Computed values

## Au2 S3 Si1 (space group No. 9)
HSE06 results
calculated energy gap: 2.72 eV

## Mo2 Se1 Te3 (space group No. 6), +1.5% uniaxial strain along [100]
r²SCAN+D3(BJ) results
calculated energy gap: 0.00 eV

## YCo4Ga (space group F-43m), -3% uniaxial strain along [001], other dimensions held
AM05 results
calculated energy gap: 0.00 eV

## Br1 O1 Sr1 (space group No. 12)
rVV10 results
calculated energy gap: 2.63 eV